- wurtz-kesterite Li2ZnSnS4: DFT-r2SCAN (remark: signs depend on the cell's orientation) piezoelectric coefficient e31 -0.02 C/m², piezoelectric coefficient e32 0.02 C/m², piezoelectric coefficient e33 0.00 C/m², piezoelectric coefficient e35 0.12 C/m²
- SrCaTi2N4 [P4mm]: DFT-r2SCAN (remark: signs depend on the cell's orientation) piezoelectric coefficient e15 -1.12 C/m², piezoelectric coefficient e31 -0.15 C/m², piezoelectric coefficient e33 0.17 C/m²